First-principles data

formula; case; functional; remark; shortest bond length Hf-O [Å]; longest bond length Hf-O [Å]; bond length Hf-N (to the adsorbate) [Å]
amorphous HfO2 with 6.7 OH per nm²; "surface Hf atom (bonded to 6 O, and to N of the adsorbate; 1.4 Å below the adsorbate-free surface's top heavy atom) beside intact adsorbed Hf(NMe2)4, coverage 0.84 per nm²"; r²SCAN+rVV10; "one small patch, and a learned potential made the glass; at best metastable, as a reacted form is lower; a bond of the surface opens"; 2.05; 2.29; 2.33